DFT results

| Formula | Symmetry | Theory | Result |
|---|---|---|---|
| hexagonal Ta4GeB3 | P6_3/mmc, hexagonal | r²SCAN | interband ε2 (3 eV) 16; interband ε2 (5 eV) 12 |
| tetragonal Al4Mg8Sr | I4/mmm, tetragonal | r²SCAN | interband ε2 (3 eV) 7.3; interband ε2 (5 eV) 1.7 |
| rhombohedral Ru3V3Si2 | R3m, rhombohedral | r²SCAN | interband ε2 (3 eV) 29; interband ε2 (5 eV) 13 |
| orthorhombic Au3AgBa2 | Fmmm, orthorhombic | r²SCAN | interband ε2 (0.5 eV) 24; interband ε2 (0.75 eV) 20; interband ε2 (1 eV) 9.4; interband ε2 (1.25 eV) 10; interband ε2 (1.5 eV) 14; interband ε2 (2 eV) 13 |
| tetragonal Pd9Nb2Mg | P4/mmm, tetragonal | r²SCAN | interband ε2 (0.5 eV) 31; interband ε2 (0.75 eV) 29; interband ε2 (1 eV) 33; interband ε2 (1.25 eV) 46; interband ε2 (1.5 eV) 43; interband ε2 (2 eV) 42 |
| orthorhombic SnGa5Mg6 | Immm, orthorhombic | r²SCAN | interband ε2 (3 eV) 14; interband ε2 (5 eV) 2.1 |
| monoclinic Mo4V2Nb5 | C2/m, monoclinic | r²SCAN | interband ε2 (0.5 eV) 105; interband ε2 (0.75 eV) 53; interband ε2 (1 eV) 36; interband ε2 (1.25 eV) 28; interband ε2 (1.5 eV) 28; interband ε2 (2 eV) 27 |
| trigonal Sn6Au2Pt | P-31m, trigonal | r²SCAN | interband ε2 (3 eV) 11; interband ε2 (5 eV) 4.6 |